DFT results

## amorphous SiO$_{2}$ surface with an OH density of 4.1 nm⁻², reaction O-SiPh(OMe)2* + H2O → O-SiPh(OH)(OMe)* + MeOH (co-reactant's ligand exchange; following O-H* + SiPh(OMe)3 → O-SiPh(OMe)2* + MeOH; the grafted Si is bonded to one O of the surface), 1.45 nm² supercell
transition-state theory on HSE06-D3(BJ)//r2SCAN+rVV10 results
remark: r2SCAN+rVV10 missed its lab check on barriers; a higher saddle may lie on the way; one patch of a glass that a learned potential made
log10 of the number of barrier crossings per second per free site from the gas at 1 Torr, 100 °C: -7.8
log10 of the number of barrier crossings per second per free site from the gas at 1 Torr, 200 °C: -6.0
log10 of the number of barrier crossings per second per free site from the gas at 1 Torr, 300 °C: -4.8
log10 of the number of barrier crossings per second per free site from the gas at 1 Torr, 400 °C: -4.0
log10(k/s⁻¹) from the adsorbed state at 100 °C: -3.6
log10(k/s⁻¹) from the adsorbed state at 200 °C: -0.4

## otherwise H-covered Si(110), reaction Si2H6(g) → Si2H5* + H* (dissociative adsorption) at two bonded surface atoms (bare Si and bare Si), 1.25 nm² cell
transition-state theory on HSE06-D3(BJ)//r2SCAN+rVV10 with a CCSD(T) cluster correction results
remark: r2SCAN+rVV10 missed its lab check on barriers
log10 of the number of barrier crossings per second per free site from the gas at 1 Torr, 400 °C: 1.7
log10 of the number of barrier crossings per second per free site from the gas at 1 Torr, 600 °C: 1.7
log10 of the number of barrier crossings per second per free site from the gas at 1 Torr, 800 °C: 1.7
log10 of the number of barrier crossings per second per free site from the gas at 1 Torr, 1000 °C: 1.8
log10(k/s⁻¹) from the adsorbed state at 400 °C: 9.3
log10(k/s⁻¹) from the adsorbed state at 600 °C: 9.9